DFT results

Calculations on α-MoO3 in Pnma with r2SCAN+U yield a bulk elastic modulus of 43 GPa.

With DFT-r2SCAN, we obtain for Sc3PbS in Cmcm an elongation of the Wulff shape of 1.26, a degree of flatness of the equilibrium particle shape of 1.03, a relative area of the most exposed facet family in the Wulff construction of 56 %, an area-averaged γ of the equilibrium crystal shape (ECS) of 0.95 J/m^2, a formation energy of a 5 nm nanoparticle of -0.978 eV/atom and a sphericity Ψ of the equilibrium particle shape of 0.90.